{"compound": "LaYBi2O4Se2", "space_group": "#38", "method": "MACE-MPA-0 (machine-learned potential)", "highest Γ-point phonon frequency of the simulation cell [cm⁻¹]": 523.2}
{"compound": "BiTaO4", "space_group": "#15", "method": "PBEsol", "highest Γ-point phonon frequency of the simulation cell [cm⁻¹]": 748.3}
{"compound": "Ba3RaPd2O6", "space_group": "#5", "method": "PBEsol", "highest Γ-point phonon frequency of the simulation cell [cm⁻¹]": 602.5}
{"compound": "LaSbAs2O8", "space_group": "#82", "method": "HSE06", "highest Γ-point phonon frequency of the simulation cell [cm⁻¹]": 832.4}
{"compound": "Ag2ZnGeSe4", "space_group": "I-42m", "method": "PBEsol", "highest Γ-point phonon frequency of the simulation cell [cm⁻¹]": 263.9}
{"compound": "KCdSbBr3Cl3", "space_group": "#1", "method": "r2SCAN", "highest Γ-point phonon frequency of the simulation cell [cm⁻¹]": 226.6, "excess enthalpy over a mechanical mixture of P312 KCdSbCl6 and P312 KCdSbBr6 [meV atom⁻¹]": -0.676}
{"compound": "La2Al2Se3S", "space_group": "Pm", "method": "r2SCAN", "highest Γ-point phonon frequency of the simulation cell [cm⁻¹]": 353.3}
{"compound": "LiCu2VSe3S", "space_group": "Cm", "method": "PBEsol", "highest Γ-point phonon frequency of the simulation cell [cm⁻¹]": 451.7, "excess enthalpy over a mechanical mixture of P-42m LiCu2VSe4 and P-42m LiCu2VS4 [meV atom⁻¹]": -2.086, "isotropic shear modulus μ (Hill approximation) [GPa]": 11.60, "VRH Young's modulus [GPa]": 30.19, "Poisson's ratio (Hill)": 0.301, "isotropic aggregate V_P [km s⁻¹]": 3.114}